Simulation summary

## Ge₃Rh₅ (R-3m, rhombohedral), (10-11) slab
r2SCAN results
γ_surf: 1.72 J/m2

## C11b PdZr₂, (107) slab
r2SCAN results
γ_surf: 1.78 J/m2

## Cl₄HIn₅O₆ (Cmc2₁, orthorhombic)
optB86b-vdW results
volumetric mass density: 4.78 g/cc
energy relative to the most stable decomposition products: 12 meV/atom

## F₆₄ISb₁₅Zn₈ (Cm, monoclinic)
rev-vdW-DF2 results
magnetization M: 0.00 Bohr magnetons per atom

## B₆FHN₂Sc₆ (R3m, rhombohedral)
r2SCAN results
cell volume per atom: 10.8 Å³ per atom

## Ca₆O₈Ru (Fm-3m, cubic)
r2SCAN results
formation energy from the elements: -2.83 eV/atom

## S₂₁Ta₁₀ (Pmma, orthorhombic)
r2SCAN+rVV10 results
formation energy from the elements: -1.15 eV/atom

## Cs₄O₁₂Zr₅ (P6₃/mmc, hexagonal), (0001) slab
r2SCAN+rVV10 results
ionisation energy: 3.67 eV